At the r²SCAN level, Ru in Fm3̄m (uniaxial deformation normal to the (111) planes, Poisson effect suppressed) (remark: run without spin, though a magnetic state lies lower at the highest stress; past the first instability in r2SCAN) shows an interatomic distance for the most elongated Ru–Ru neighbor pair under 24% tensile strain of 3.119 Å. According to HSE06 on r2SCAN geometries, a Zn atom (bonded to 4 O; to 5 O without the defect; 3.60 Å from the defect) at interstitial H (charge -1; as H on metal; nearest metals Zn at 1.6 Å, Zn at 1.7 Å, Ga at 3.0 Å, Ga at 3.1 Å and Zn at 3.6 Å) in amorphous indium gallium zinc oxide with an atomic ratio of In:Ga:Zn = 1:1:4 (remark: such values missed their lab check; a learned potential made the glass; usually not the lowest form at this charge) has a ⁶⁷Zn quadrupolar coupling constant C_Q of 23.1 MHz. At the HSE level, a Ti_{In} center in ordered In₀.₂₅Al₀.₇₅P in P4̄3m (chemically ordered alloy) (remark: this method missed its lab check) shows a max. stable charge state q of 1 e and a minimum stable charge state of -1 e. At the RPBE//rev-vdW-DF2 level, the reaction MoO2Br2* → MoOBr2* + O* on Mo(110) precovered with 14.3 Al per nm² (1.12 nm² cell) (remark: the barrier may be far too high, as the top wasn't joined to the reactant; no saddle, as the path falls straight to the products) shows a peak energy of the proposed reaction pathway with respect to the gaseous reactant of -1.76 eV. At the binary-encounter-Bethe (BEB) theory on G0W0 levels//ωB97X-D3(BJ) level, gaseous iPrOH (name: isopropanol) (remark: this method missed its lab check) shows a σ_max (total electron-impact ionization) of 10.6 Å². According to DD-r2SCAN, the As_{Ga}-Te_{As} associate in GaAs (energetically preferred configuration in each charge state) has an ε(+/0) − Ev of 1.25 eV, a dε(+1/0)/dP, referenced to the VBM of 15 meV/GPa and a pressure coefficient of the depth of the (+1/0) charge transition level below the conduction band edge of 99 meV/GPa. At the HSE06 on r2SCAN geometries level, the 90 O atoms in amorphous Ga-Zn oxide (Ga:Zn = 1:1) (defect-free, quenched sample 5) (remark: such values missed their lab check; a learned potential made the glass) shows a mean absolute ¹⁷O quadrupolar coupling constant C_Q over all sites of 4.51 MHz, a mean absolute ¹⁷O C_Q of the 63 OM3 sites (M = metal) of 5.10 MHz and a mean absolute ¹⁷O C_Q of the 27 OM4 sites (M = metal) of 3.12 MHz. At the r2SCAN+rVV10 level, the etch step CCl4(g) → CCl3 (on 2 Ta) + Cl (on 1 Ta), where the CCl3 is held only through its Cl, with no bond from its C to the surface (CCl4 breaking its C-Cl bond) on adsorbate-free TaC(100) (1.29 nm² surface cell) (remark: a far lower form of the product probably exists) shows a zero-point energy correction to the reaction energy, from separated reactants to product of -0.04 eV. At the HSE level, the C_{O}-Sc_{Hf} associate in monoclinic HfO₂ in P2₁/c (charge +1, spin 1, on the O site with 3 Hf at a mean 2.08 Å, about C1 symmetry, nucleus: C with 1 O at 1.32 Å, 1 Sc at 2.31 Å and 2 Hf at 2.45 to 2.46 Å, part of the defect and with the most spin) (remark: the ground state is unsure) shows a ¹³C isotropic hyperfine parameter a_iso of 49.4 MHz, a dipolar ¹³C hyperfine coupling constant T (A∥ = a_iso + 2T) of -30.8 MHz, a ∫(ρ↑ − ρ↓) dV over the atom's Voronoi cell of 1.215 electrons, a local s-channel spin population (PAW-sphere projection) of 0.035 electrons and a spin-up minus spin-down p occupation in the atom's PAW sphere of 0.612 electrons. At the RPBE level, diffusion of the pair of substitutional S and a vacancy on Ru sites in bulk RuAl (remark: the same calculation in r2SCAN missed its lab check; the defect's lowest form includes an antisite, and might come apart; a path might leave an antisite behind) shows an Em of 1.96 eV. At the level of a mean-field microkinetic model on optB88-vdW//rev-vdW-DF2 (worse than guessing on published processes), thermal ALD of Ir on Ir(111) from Ir(C2H4)2Cp, then chd (doses: 10 Pa for 2 s then 100 Pa for 10 s, with 5 s purges, chd: 1,3-cyclohexadiene) (remark: this model missed its lab check; the model has no sink for the precursor's carbon, so any that stays limits growth; self-limited growth, with solid C favoured) shows a net per-cycle Ir growth at 200 °C of 0.69 atoms/nm². At the rev-vdW-DF2 on r2SCAN+rVV10 geometries level, the reaction Si-CH3 + HBr → Si-Br + CH4 of one molecule with one Si-CH3 bond in porous OSG (SiCOH) with CH3/Si = 2/3 (Si₂₇C₁₈O₄₅H₅₄ cell) (for the bond with the lowest-lying transition state identified) (remark: barely checked against measurements; the glass is a bond-switching model; probably about 0.2 eV too low, to judge by coupled cluster on molecules) shows a barrier to reaction from the molecule's energetically most favourable state beside the bond of 1.69 eV.